formula & space group & theory & binding energy of the exciton by the Wannier-Mott model [eV] & radius of the exciton by the Wannier-Mott model [Å] \\
\hline
calcium stannate & #148 & the Wannier-Mott model (on r2SCAN's masses and permittivity) & 0.391 & 5.2 \\